Q: What does HISS give for a pair made of the hydrogen interstitial and tin on the silicon site (H_i–Sn_Si) in α-quartz silicon dioxide (total magnetization (μB): 0 for q = +1, 1 for q = 0) (remark: such values missed their lab check)?
A: The relaxation energy in charge state +1, from the equilibrium geometry of charge state 0 is 2.37 eV and the relaxation energy in charge state 0, from the equilibrium geometry of charge state +1 is 2.13 eV.

Task: estimate the DFT-HSE06 result for a pair made of the copper interstitial and scandium on the hafnium site (Cu_i–Sc_Hf) in m-hafnia (charge -1, spin 1/2, about C1 symmetry, nucleus: Hf with 7 O at 2.09 to 2.30 Å and 1 Cu at 2.58 Å, 2.58 Å from the atom with the most spin) (remark: this charge is never the stable one).
Answer: spin-up minus spin-down electron count in the atom's Voronoi cell 0.166 electrons, spin-up minus spin-down s occupation in the atom's PAW sphere 0.002 electrons, p contribution to the site's PAW-sphere spin magnetisation 0.004 electrons and atomic d spin population ρ_d (PAW sphere) 0.147 electrons

Task: estimate the DFT-PBEsol result for the band of the symmetric B-Cl stretch of Cl bonded to B (mixed with the Si-B stretch of B bonded to two Cl and Si; the higher in wavenumber of 2 such; one mode per cell) at the reacting site after the step BCl3(g) → BCl2* + Cl* (at two bonded surface atoms (bare Si and bare Si)) on Si(110) surface with all other sites capped by H (A_cell = 1.3 nm²) (remark: the product may have lower forms).
Answer: mean bond length ⟨r⟩ of the stretching bonds 1.748 Å